Computed values

With B3LYP-D4/C-PCM, we obtain for the first intermediate in the aqueous cleavage of the Si-O bond of Si(OH)2F-OSiH3 (a cluster model of SiO2) by water (3 further explicit waters, in pure water, associative path; at this point: adduct) a Si(central)–O(leaving) bond length of 1.654 angstrom. With B3LYP-D4/C-PCM, we obtain for the second intermediate in the aqueous cleavage of the Si-O bond of SiH3-OSiH3 (a cluster model of hydrogen silsesquioxane) by acid hydrolysis with H3O⁺ (3 further explicit waters, etchant at 1 mol/L, associative path; at this point: adduct) a Si(central)–O(leaving) bond length of 1.895 angstrom. With B3LYP-D4/C-PCM, we obtain for the first intermediate in the aqueous cleavage of the Si-O bond of SiF3-OPO(OH)2 (a cluster model of phosphosilicate glass) by acid hydrolysis with H3O⁺ (3 further explicit waters, etchant at 1 mol/L, associative path; at this point: adduct) a Si(central)–O(leaving) bond length of 1.663 angstrom. With B3LYP-D4/C-PCM, we obtain for the second transition state in the aqueous cleavage of the Si-O bond of Si(CH3)(OH)2-OSiH3 (a cluster model of a low-k organosilicate) by water (helped by H2SO4) (3 further explicit waters, etchant at 1 mol/L, its parts already together, associative path; at this point: H transfer) a Si(central)–O(leaving) bond length of 1.845 angstrom and a magnitude of the imaginary wavenumber of 532 cm⁻¹. Calculations on the third transition state in the aqueous cleavage of the Si-O bond of SiF2-O in the ring SiF2O(SiH2O)4 (a cluster model of SiO2) by acid hydrolysis with H3O⁺ (3 further explicit waters, etchant at 1 mol/L, associative path; at this point: H transfer) with B3LYP-D4/C-PCM yield a Si(central)–O(leaving) bond length of 1.894 angstrom and a magnitude of the imaginary wavenumber of 299 cm⁻¹. Calculations on the fourth transition state in the aqueous cleavage of the Si-O bond of SiF3-OSiH3 (a cluster model of SiO2) by H2PO4⁻ (3 further explicit waters, etchant at 1 mol/L, associative path; at this point: H transfer) with B3LYP-D4/C-PCM yield a Si(central)–O(leaving) bond length of 1.847 angstrom and a magnitude of the imaginary wavenumber of 635 cm⁻¹. Calculations on the fifth transition state in the aqueous cleavage of the Si-O bond of SiF3-OSi(OH)3 (a cluster model of SiO2) by F⁻ with NH4⁺ (3 further explicit waters, etchant at 1 mol/L, its parts already together, associative path; at this point: Si-O breaks) with B3LYP-D4/C-PCM yield a Si(central)–O(leaving) bond length of 2.654 angstrom and a magnitude of the imaginary wavenumber of 36 cm⁻¹. Calculations on the intermediate in the aqueous cleavage of the Si-O bond of Si(CH3)3-OSiH3 (a cluster model of a low-k organosilicate) by NH2OH (by its O) (3 further explicit waters, etchant at 1 mol/L, associative path; at this point: adduct) with B3LYP-D4/C-PCM yield a Si(central)–O(leaving) bond length of 1.821 angstrom.